Computed values

compound; space group; functional; result
Al4Si4C7; R-3m; r²SCAN; clamped-ion permittivity ε∞ computed with the r2SCAN functional 6.96
MoTi3N5; Cm; r²SCAN; "mass per unit volume 5.63 g/cm3; cohesive energy (E_coh) 6.26 eV atom⁻¹; D(EF) 0.32 per eV per atom"